DFT results

[DFT-LDA] Ba2PbBr3I3 (space group P-62m, no. 189) (remark: doubtful: it includes the strain energy of another functional's geometry): energy of mixing ΔE_mix (reference states: BaBrI and PbBrI, both in space group P-62m) = 9.709 meV atom⁻¹